Computed values

HfZrS3Se (P3m1) by LDA -> calculated band gap 0.35 eV
Sc8AlInN10 (P4/m), +3% shear deformation between [110] and [001] by PBE -> calculated smallest direct gap 0.555 eV
TiWAl4 (Amm2) by PBE -> density 6.000 g/cm³, mean distance to the nearest neighbour 2.691 Å, lattice constant a 3.728 Å, lattice constant b 3.875 Å, lattice constant c 13.01 Å, mean distance from the W site to its 12 nearest neighbours 2.807 Å
AlV (P-6m2), (0001) in-plane biaxial strain of -0.75% by PBE -> calculated band gap 0.00 eV
Sc3AlN (Pm-3m) by PBE -> density of states within about 0.2 eV of the Fermi level 0.479 states/eV per atom, shear modulus (Hill average) 86.02 GPa, Young's modulus (Hill average) 204.4 GPa, elastic constant C11 226.0 GPa, elastic constant C12 50.81 GPa, elastic constant C44 85.00 GPa [lab value: Young's modulus 249 GPa (cubic)]
In2GaPAs2 (Cm), uniaxial strain ∥ [001]: +1% by PBEsol -> energy relative to the unstrained cell 0.665 meV/atom, uniaxial stress, positive in tension 0.867 GPa
KScSn2O6 (Pmm2), (010) in-plane biaxial strain of +1.5% by PBE -> volume 14.4 Å³/atom
NbWTe4, 2D sheet, strained +3% along both in-plane axes by PBE -> mean distance to the nearest neighbour 2.771 Å, height between the outermost atoms 3.710 Å, shortest distance from Te to its first shell of neighbours 2.749 Å, longest distance from Te to its first shell of neighbours 2.854 Å
LuIn3 (Pm-3m), (001) in-plane biaxial strain of -3.6% by r²SCAN -> density of states within about 0.2 eV of the Fermi level 0.423 states/eV per atom, energy relative to the unstrained cell 25.59 meV/atom, mean in-plane stress, positive in tension -5.033 GPa
HgZn3S3Te (Cm) by PBEsol -> volume 22.6 Å³/atom
HfZr2SnS8 (I-4) by PBE (remark: doubtful: it includes the strain energy of another functional's geometry) -> formation energy -1.09 eV/atom
Pb2HfZrO6 (P4/mmm) by PBE (remark: doubtful) -> electron effective mass 0.26 m_e
PdTaNbS6, 2D sheet by LDA -> formation energy -0.97 eV/atom
Tl4Cl7 (R-3m), under 4 GPa by PBE0 -> calculated band gap 3.21 eV
NiAgAl2 (R3m), (0001) in-plane biaxial strain of +3% by r²SCAN -> density of states within about 0.2 eV of the Fermi level 0.496 states/eV per atom, mean Fermi velocity 5.603 10⁵ m/s
VNbCSi (R3m) by PBEsol -> density of states within about 0.2 eV of the Fermi level 0.891 states/eV per atom, mean Fermi velocity 3.524 10⁵ m/s